Cl diffusing interstitially in hexagonal TaN (tantalum(III) nitride) (space group P-6m2, no. 187) (at rest Cl takes a site of N and pushes that atom out, at the highest saddle for diffusion in three dimensions, Cl next to 1 N, host N displaced off the lattice sites) was studied in r2SCAN, where its shortest Cl-N distance equals 1.61 Å, its distance of Cl from the nearest ideal N site (a vacated one) equals 0.83 Å and its length of Cl's hop equals 0.98 Å.